1. Ruddlesden-Popper Sr3Ti2O7 with 1 Hf for Ti in 2 formula units, stress-free, space group C2, the ideal Ruddlesden-Popper cell's axes a ≤ b, single domain at 0 K and fixed strain: r2SCAN+rVV10 with PBEsol's Born charges and ε∞ (remark: this method missed its lab check; the cell is polar, so this may be a frozen ferroelectric's response) mean static dielectric constant ε0 118, static κ along the a axis 164, static permittivity in the b direction 165, total (ionic + electronic) dielectric constant in the c direction 26.4
2. clean Rh(111), ordered monolayer of the thiol C4H10S (R-SH → RS* + ½ H2, R = butyl), 5.36 molecules per nm², 1 per cell: BEEF-vdW on rev-vdW-DF2 geometries (remark: this kind of calculation missed its lab check; such changes were mostly too negative) work function change upon coating -1.77 eV
3. α-quartz SiO2 (space group P3221), Be on Si's site, net spin 1 μB at charge +1 and 0 μB at charge 0: hybrid DFT (HSE06) (remark: the same atoms are lower as another defect; the spin is unsure; from an extrapolated curve; such values missed their lab check) E(q = +1, Req of q = 0) − E(q = +1, Req of q = +1) 1.04 eV, S (q = +1, from the q = 0 geometry) 26
4. prereaction complex for HfCl₄(g) + Si(OSiH₃)₃(g) → HfCl₃(g) + SiCl(OSiH₃)₃(g), doublet; second reactant: a molecular model of an E′ centre, which is a threefold Si with an unpaired electron; surface modeled: silica: ωB97X-D3(BJ) ΔS(298 K, 1 bar) relative to separated reactants -201.3 J/(mol K), length of the extra hafnium-silicon bond connecting the two reaction partners 3.08 angstrom, order of the additional hafnium-silicon bond between the two reacting species from Mayer analysis 0.19, length of the extra hafnium-oxygen bond connecting the two reaction partners 2.29 angstrom, order of the additional hafnium-oxygen bond between the two reacting species from Mayer analysis 0.31, Hirshfeld fragment charge (first reactant) -0.09 e
5. H interstitial in amorphous Ga-Zn-O (Ga:Zn = 5:1), 174-atom sample no. 8: HISS (remark: a learned potential made the glass; not checked against measurements) (+1/-1) transition level below the conduction band minimum (most stable site for each charge state, hydride only for charge -1) 0.10 eV, CTL (+1/-1) depth from the CBM, most stable site at each charge 0.14 eV
6. gas-phase electron-impact dissociative ionization AlF₂I + e⁻ → F⁺ + AlFI + 2e⁻: ωB97M-V//ωB97X-D3(BJ) (remark: not checked against measurements) thermochemical threshold Eth(0 K) 23.98 eV
7. zinc-blende GaSb (space group F-43m), Sn on Ga's site, charge +1, no free-carrier scattering, 1e20 defects/cm³: PBEsol (partly with r2SCAN force constants) + T-matrix and Boltzmann transport (remark: the same calculation in r2SCAN missed its lab check on dopants that give free carriers; the defect's scattering is probably a little low; the host's gap nearly or wholly closes in this functional) defect contribution to the mean phonon scattering rate at 0.5 THz 0.019 ns⁻¹, defect contribution to the mean phonon scattering rate at 1 THz 0.74 ns⁻¹, defect contribution to the mean phonon scattering rate at 1.5 THz 22 ns⁻¹, defect contribution to the mean phonon scattering rate at 2 THz 11 ns⁻¹, defect contribution to the mean phonon scattering rate at 3 THz 2.1 ns⁻¹
8. CH2NH adsorbed on Mo(321): r2SCAN+rVV10//rev-vdW-DF2 (remark: the same calculation in rev-vdW-DF2 missed its lab check on binding energies) harmonic-oscillator adsorption free energy at 10 Pa, 200 °C -1.68 eV, harmonic-oscillator adsorption free energy at 10 Pa, 300 °C -1.41 eV, harmonic-oscillator adsorption free energy at 10 Pa, 400 °C -1.15 eV
9. monoclinic ZrO₂, Cl_O–V_O center, charge -2, spin 1/2, on the O site with 4 Zr at a mean 2.21 Å and the O site with 3 Zr at a mean 2.09 Å, about C1 symmetry, nucleus: Zr with 5 O at 2.13 to 2.45 Å and 1 Cl at 2.41 Å, 3.19 Å from the atom with the most spin: PBEsol on HSE06 geometries (remark: hardly checked against measurements for such a metal; much of the isotropic part may be the PAW potential's error; the isotropic part is numerically unsure by about 3 MHz; the orbital term is left out, and may be large; the isotropic part lacks core polarization) isotropic component of the ⁹¹Zr hyperfine tensor -7.00 MHz
10. additional O atom in a-Ta₅₀Si₂₀N₃₀, mean over cells: r2SCAN on a learned potential's geometries (remark: a learned potential made the glass) mean hop length along the easiest endless path 1.4 Å
11. single adatom of Ru on Co(0001) with one quarter of its top-layer sites taken by Bi: transition-state theory on RPBE (remark: not checked against measurements; the adatom is metastable, as it's lower once it enters or rearranges the surface; the added element's arrangement is assumed; the prefactor is assumed, and may be tenfold off) atomic exchange rate per path, adatom with surface atom, at 25 °C 33000 s⁻¹, atomic exchange rate per path, adatom with surface atom, at 100 °C 1.2e+06 s⁻¹, atomic exchange rate per path, adatom with surface atom, at 250 °C 7.3e+07 s⁻¹, atomic exchange rate per path, adatom with surface atom, at 400 °C 7.1e+08 s⁻¹
12. amorphous InGaZnO4 (cooled at 3 K/ps), Ga atom (neighbours O at 1.84, 1.86, 1.86 and 1.88 Å; nearest metal Zn at 2.96 Å; 2.57 Å from the defect) at interstitial H (charge 0; as H on metal; nearest metals Zn at 1.7 Å, In at 2.4 Å, Ga at 2.5 Å, Ga at 2.6 Å and In at 3.0 Å): DFT (r2SCAN) (remark: a learned potential made the glass; this method's Ga and In couplings were 30 to 70% too small in two measured radicals; the isotropic part lacks core polarization; this form is never the stable one in HSE06) Fermi contact term of the ⁶⁹Ga nucleus -28.1 MHz, principal hyperfine parameter Aii(⁶⁹Ga), smallest by absolute value -27.6 MHz, principal value of A(⁶⁹Ga) with the second-largest magnitude -28.3 MHz, ⁶⁹Ga hyperfine principal value (largest in magnitude) -28.6 MHz